First-principles data

Task: estimate the r2SCAN result for LiRaFeF6 in P312, trigonal.
Answer: ΔEf -3.26 eV atom⁻¹

Task: estimate the N12-SX result for the (100) Cs2MgSnTe4 surface in I-42m, tetragonal (film thickness 9.0 Å).
Answer: electron affinity χ 3.27 eV

Task: estimate the r2SCAN result for Mg2CdHgTeSe3 in P1, triclinic.
Answer: ΔEf -0.90 eV atom⁻¹

Task: estimate the r2SCAN+rVV10 result for the (010) Hf6CoPd2 surface in Amm2, orthorhombic (film thickness 20.6 Å) (remark: doubtful: it includes the strain energy of another functional's geometry).
Answer: surface energy 1.82 J m-2

Task: estimate the r2SCAN result for Cu2HgGeTe3S in Cm.
Answer: ΔEf -0.19 eV atom⁻¹

Q: What does HSE06 give for the (010) VPd5 surface in Cmmm, orthorhombic (film thickness 22.8 Å)?
A: The net magnetic moment μ is 0.26 μ_B/atom.

Task: estimate the LDA result for BaMgAsH in P4/nmm, tetragonal.
Answer: orientationally averaged effective hole mass (harmonic average) 0.371 m0, Voigt–Reuss–Hill shear modulus 27.04 GPa, VRH Young's modulus 66.64 GPa, elastic stiffness constant C11 102.1 GPa and elastic stiffness constant C12 17.56 GPa

Q: What does HSE06 give for S_Te (site 1 of 2) in Sc5BiTe4 in C2/m, monoclinic (1-in-12 replacement)?
A: The substitution energy is -2.19 eV.